{"compound": "SeS7", "space_group": "P1, no. 1", "method": "rev-vdW-DF2", "average volume per atom [A^3/atom]": 25}
{"compound": "MgTi3C", "space_group": "Pm-3m, no. 221", "system": "neutral Mg antisite on the Ti site (Mg(Ti)), 40-atom cell", "method": "DFT-LDA", "DOS within ~0.4 eV of EF [states/eV per atom]": 0.686}